According to HSE06, Ga₇Se₁₀ (R32) has a calculated band gap E_g of 2.56 eV.

According to HSE06, Rb₂TeBr₄F₂ (C2/m) has a calculated band gap E_g of 2.92 eV.